Computed values

| Compound | Symmetry | System | experiment | Method | Remark | net spin moment [μB/atom] |
|---|---|---|---|---|---|---|
| Co2Ge | Pnma | - | - | DFT (PBEsol) | doubtful | 0.32 |
| Ni4MnSc | F-43m | - | - | r2SCAN+rVV10 | - | 0.92 |
| LaFeO3 | R-3c | spins up-down-up-down | LaFeO3 (orthorhombic perovskite, Pnma): saturation moment per atom = 0.0088 μB (single crystal, in a saturating field, weak ferromagnetic moment of canted antiferromagnet) | PBEsol+U | - | 0.00 |
| SnCdCu2O4 | C2 | - | - | rev-vdW-DF2+SOC | - | 0.00 |
| RhV | Pmma | cell parameters taken from NbRh | - | PBEsol+SOC | - | 0.41 |
| Sc2ZrTiCo4 | P4/mmm | +3.6% biaxial strain in the (100) plane, other dimensions held | - | r2SCAN meta-GGA | doubtful | 0.28 |
| OsCaBa2O6 | I4/m | - | - | SCAN+rVV10 | not the ground state | 0.20 |
| Ni4CuCo3 | Cm | - | - | DFT (PBEsol) | - | 0.91 |
| RuNi2Cu5 | C2/m | - | - | AM05 | doubtful: the smearing may have much effect on the result | 0.09 |
| CoSrF4 | Cmcm | - | - | HSE06 hybrid DFT | - | 0.50 |
| 2H-VTe2 | P63/mmc | - | - | PBEsol+SOC | - | 0.30 |
| Tl3Co2Mn | P4/mmm | - | - | HSE06 hybrid DFT | - | 1.45 |
| AlFe2ScO6 | P4/mmm | - | - | DFT (PBEsol) | - | 0.48 |
| CrNb3ZrN5 | R3m | - | - | DFT (PBEsol) | - | 0.19 |
| AgMnSc2C | P4/mmm | shear strain of +2.25% between the [001] and [110] directions | - | BLYP | - | 0.00 |
| ZnPt2Fe | P4/mmm | +2.4% equibiaxial strain in (001), other strain components zero | - | r2SCAN meta-GGA | - | 0.94 |